Computed values

An O atom (neighbours Ga at 1.88 Å (which has 4 O), Zn at 2.02 Å (3 O), Zn at 2.06 Å (5 O), In at 2.34 Å (3 O); 2.62 Å from the defect) at an O vacancy (charge 0; the missing O was bonded to 1 In, 1 Ga and 1 Zn; nearest metals In at 1.6 Å, Ga at 1.6 Å, Zn at 2.7 Å, Zn at 3.1 Å and Ga at 3.4 Å) in amorphous InGaZnO4 (1 eV broadening, energy scale calibrated to ZnO's measured peak) was studied in LAK with a full core hole on r²SCAN geometries (remark: not checked against measurements; a learned potential made the glass), where its oxygen K-edge photoabsorption cross section at peak 1 of 2 equals 1.22 Mb and its cross section at the 2nd of 2 maxima in the O K-edge NEXAFS equals 0.57 Mb.